{"compound": "slab model of the antipolar orthorhombic Pbca HfO2 (010) surface (free-standing, 6 cation layers)", "system": "hkl in the 10.0 × 5.2 × 5.0 Å cell setting, NH-for-O substitution at 2 per 50 Å² on each face", "method": "r²SCAN+rVV10", "remark": "not checked against measurements", "avg. cation Bader charge, cation layer no. 1 from surface, avg. of both faces [e]": 2.55, "avg. cation Bader charge, cation layer no. 2 from surface, avg. of both faces [e]": 2.63, "avg. cation Bader charge, cation layer no. 3 from surface, avg. of both faces [e]": 2.66}